DFT results

| Compound | Space group | System | Functional | DOS(EF) [states/eV per atom] |
|---|---|---|---|---|
| elemental selenium | Pmc2_1 | under an applied pressure of 1.5 GPa | SCAN | 0.463 |
| NaAu5 | P6/mmm | - | LDA | 0.227 |